Crystal  Space group  System  Method  Remark  Maximum zone-center phonon frequency (no LO-TO splitting) [1/cm]
cubic NbRhCu4  F-43m  under 3 GPa  PBEsol  without LO-TO splitting  406